SCAN+rVV10 run on AmO2 (americium oxide) in I41/amd, no. 141 (remark: doubtful) finished: density of states within about 0.2 eV of the Fermi level = 0.920 states/eV per atom, spin polarisation near the Fermi level = 100 %
r2SCAN run on intermetallic TiTa6Nb2 in P-3m1, no. 164 finished: density of states within about 0.2 eV of the Fermi level = 1.360 states/eV per atom
PBEsol run on intermetallic MnFe5Ga4 in P4/mmm, no. 123 finished: density of states within about 0.2 eV of the Fermi level = 1.154 states/eV per atom, spin polarisation near the Fermi level = -20.36 %, largest spin moment on one atom = 2.008 μB
LDA run on In2Al2NAs3 in P3m1, no. 156 finished: density of states within about 0.2 eV of the Fermi level = 0.103 states/eV per atom